Simulation summary

RuCoNi$_{2}$ [F$\bar{4}$3m] | revPBE | electronic DOS in a window of about ±0.2 eV centered on the Fermi energy: 1.372 states/eV per atom | average v$_{F}$: 1.858 10⁵ m/s | spin polarization ratio near the Fermi energy: -13.70 % | maximum site-projected spin moment: 1.903 Bohr magnetons
Co4MgGe [P-6m2], at 10 GPa | PBE | electronic DOS in a window of about ±0.2 eV centered on the Fermi energy: 1.520 states/eV per atom | spin polarization ratio near the Fermi energy: -60.05 % | maximum site-projected spin moment: 1.204 Bohr magnetons
Pb$_{2}$NbSnO$_{6}$ [P4/mmm] | PBE | electronic DOS in a window of about ±0.2 eV centered on the Fermi energy: 0.343 states/eV per atom
tetragonal SrSi$_{2}$ | PBE | electronic DOS in a window of about ±0.2 eV centered on the Fermi energy: 0.294 states/eV per atom
ZrWSe4 [P2/m] | PBE+D3(BJ) | electronic DOS in a window of about ±0.2 eV centered on the Fermi energy: 0.517 states/eV per atom
Cd$_{7}$Ge [P4/mmm] | r²SCAN | electronic DOS in a window of about ±0.2 eV centered on the Fermi energy: 0.381 states/eV per atom
RhCo$_{4}$Ni [Cm], +3% equibiaxial strain in (001) | PBE | electronic DOS in a window of about ±0.2 eV centered on the Fermi energy: 1.063 states/eV per atom | spin polarization ratio near the Fermi energy: -61.03 % | maximum site-projected spin moment: 1.773 Bohr magnetons | energy relative to the unstrained structure: 18.74 meV/atom | average in-plane normal stress (+ tensile, − compressive): 7.904 GPa
TiVZn6 [P4/mmm], +1% uniaxial strain along [110] | r²SCAN | electronic DOS in a window of about ±0.2 eV centered on the Fermi energy: 0.592 states/eV per atom | energy relative to the unstrained structure: 0.574 meV/atom | σ (uniaxial, tension positive): 1.396 GPa